Task: estimate the r2SCAN+U+rVV10 result for NiS2O6F2 [P-3].
Answer: width of the fully spin-polarized energy window below the VBM 0.33 eV and energy separation between the spin-up and spin-down conduction band minima 1.58 eV

Task: estimate the r2SCAN result for Cs2CuH4F10 [P2_1/c].
Answer: width of the fully spin-polarized energy window below the VBM 0.66 eV and energy separation between the spin-up and spin-down conduction band minima 0.54 eV

Q: What does r2SCAN+rVV10 give for RbEuAsS3 [P21/c]?
A: The width of the fully spin-polarized energy window below the VBM is 2.00 eV and the energy separation between the spin-up and spin-down conduction band minima is 0.07 eV.

Q: What does r2SCAN give for NaBaFeH6 [F-43m]?
A: The width of the fully spin-polarized energy window below the VBM is 0.69 eV and the energy separation between the spin-up and spin-down conduction band minima is 0.67 eV.

Q: What does r2SCAN+U give for Sr3NiInO6 [C2/c]?
A: The width of the fully spin-polarized energy window below the VBM is 0.73 eV and the energy separation between the spin-up and spin-down conduction band minima is 1.57 eV.

Task: estimate the r2SCAN result for EuRhO3 [Pnma].
Answer: width of the fully spin-polarized energy window below the VBM 0.13 eV and energy separation between the spin-up and spin-down conduction band minima 0.91 eV

Q: What does r2SCAN give for SrEuAl3O7 [Cmm2]?
A: The width of the fully spin-polarized energy window below the VBM is 0.30 eV and the energy separation between the spin-up and spin-down conduction band minima is 3.92 eV.

Q: What does r2SCAN+U give for CsBaNpO4 [I4mm]?
A: The width of the fully spin-polarized energy window below the VBM is 1.51 eV and the energy separation between the spin-up and spin-down conduction band minima is 0.46 eV.

Task: estimate the r2SCAN+U+rVV10 result for CoRe2O8·4H2O [P-1].
Answer: width of the fully spin-polarized energy window below the VBM 0.37 eV and energy separation between the spin-up and spin-down conduction band minima 0.03 eV

Q: What does r2SCAN+U give for CaFeSi4O10 [P4/ncc]?
A: The width of the fully spin-polarized energy window below the VBM is 0.31 eV and the energy separation between the spin-up and spin-down conduction band minima is 0.15 eV.

Q: What does r2SCAN give for Ce3FeInS7 [P6_3]?
A: The width of the fully spin-polarized energy window below the VBM is 0.05 eV and the energy separation between the spin-up and spin-down conduction band minima is 0.01 eV.

Q: What does r2SCAN+U give for V2(PO4)3 [P-1]?
A: The width of the fully spin-polarized energy window below the VBM is 1.02 eV and the energy separation between the spin-up and spin-down conduction band minima is 0.09 eV.

Q: What does r2SCAN+U give for CeGaSn2Cl8 [P-1]?
A: The width of the fully spin-polarized energy window below the VBM is 0.44 eV and the energy separation between the spin-up and spin-down conduction band minima is 0.76 eV.

Q: What does r2SCAN+U give for GaVO3 [Pnma]?
A: The width of the fully spin-polarized energy window below the VBM is 1.66 eV and the energy separation between the spin-up and spin-down conduction band minima is 0.78 eV.

Task: estimate the r2SCAN+rVV10 result for PaP2S6 [P42/m].
Answer: width of the fully spin-polarized energy window below the VBM 1.71 eV and energy separation between the spin-up and spin-down conduction band minima 0.41 eV

Task: estimate the r2SCAN+rVV10 result for NaGeVSe3 [P2_1/m].
Answer: width of the fully spin-polarized energy window below the VBM 0.08 eV and energy separation between the spin-up and spin-down conduction band minima 0.76 eV

Task: estimate the r2SCAN+U result for TlMgPuCl6 [P-31c].
Answer: width of the fully spin-polarized energy window below the VBM 1.04 eV and energy separation between the spin-up and spin-down conduction band minima 1.68 eV

Task: estimate the r2SCAN result for BaNiIO6 [P312].
Answer: width of the fully spin-polarized energy window below the VBM 0.68 eV and energy separation between the spin-up and spin-down conduction band minima 0.94 eV

Q: What does r2SCAN+U give for CdFe2PaO6 [P1]?
A: The width of the fully spin-polarized energy window below the VBM is 0.92 eV and the energy separation between the spin-up and spin-down conduction band minima is 0.46 eV.

Q: What does r2SCAN+U give for Ba3U2NpO9 [P-3m1]?
A: The width of the fully spin-polarized energy window below the VBM is 3.11 eV and the energy separation between the spin-up and spin-down conduction band minima is 0.54 eV.

Task: estimate the r2SCAN+U result for Mg3Ti4(PO4)6 [P-1].
Answer: width of the fully spin-polarized energy window below the VBM 2.44 eV and energy separation between the spin-up and spin-down conduction band minima 0.58 eV

Q: What does r2SCAN+U+rVV10 give for C14H26CoO20S2 [P-1]?
A: The width of the fully spin-polarized energy window below the VBM is 0.00 eV and the energy separation between the spin-up and spin-down conduction band minima is 0.00 eV.

Q: What does r2SCAN+U give for Ba5Co5O13Cl [C2/m]?
A: The width of the fully spin-polarized energy window below the VBM is 0.18 eV and the energy separation between the spin-up and spin-down conduction band minima is 0.29 eV.

Q: What does r2SCAN+rVV10 give for Cs4Y3NpTe8 [R-3m]?
A: The width of the fully spin-polarized energy window below the VBM is 0.64 eV and the energy separation between the spin-up and spin-down conduction band minima is 0.09 eV.